{"formula": "O vacancy decorated with 2 H atoms in the interfacial region of orthorhombic Hf0.5Zr0.5O2(100) on amorphous Al2O3", "case": "distance from interface 1 into the amorphous Al2O3: 0.7 Å", "xc": "hybrid DFT (HSE06)", "remark": "one site in one model; not checked against measurements", "binding energy (positive if bound) relative to 2 separate atoms of interstitial H 5.4 Å into the amorphous Al2O3 (Fermi level at the CBM of orthorhombic Hf0.5Zr0.5O2) [eV]": 0.77}